DFT results

In2IrLi in Fm-3m was studied in DFT-r2SCAN, where its ΔEf equals -0.40 eV per atom. Within DFT-r2SCAN, the (130) face of Nb5C4H in I4/m is found to have a WF of 3.61 eV.